1. HfTiZr2Pt2Si6 [Cm], on the lattice of HfTiZr2Ni2Si6: PBEsol mean nearest-neighbour distance 2.555 Å, mean distance between the platinum site and the 10 closest atoms 2.738 Å
2. Cu₄RbFr₃ [#47]: r2SCAN E_f 0.6 eV/atom
3. Au₂TlNaI₄ [#23]: GAM directional harmonic mean hole mass ⟨1/m_h*⟩⁻¹ 0.992 m_e
4. Cu₄PtNi₃ [#10]: MACE-MPA-0 (machine-learned potential) (remark: without LO-TO splitting) highest-frequency Γ mode without LO–TO splitting 260 cm^-1
5. Ag₂Ti₃ [#139]: HISS mean atomic volume 17 A^3/atom
6. Mg₄YLaCa₂Si₄ [#12]: r2SCAN mean distance between the magnesium site and the 3 closest atoms 2.662 Å
7. Co₈P₈Te₅Se₃ [#1], (001) biaxial strain, ε = -1%: PET-OMAD-S (machine-learned potential) mean atomic volume 15 A^3/atom
8. Sr₆N₂BiAs [#225]: r2SCAN mass density 5.047 g/cm^3, mean nearest-neighbour distance 2.796 Å, unit cell dimension a 10.33 Å, mean distance between the arsenic site and the 12 closest atoms 3.652 Å